Computed values

Calculations on the (110) surface of V4CrMn3 (P4/mmm) (10.1 Å film) with HSE (remark: doubtful: it includes the strain energy of another functional's geometry) yield a surface energy of 3.71 J/m2.
With HSE, we obtain for the (101) facet of TaPt (No. 123) (slab thickness = 9.2 Å) (remark: doubtful: it includes the strain energy of another functional's geometry) a surface energy of 2.48 J/m2.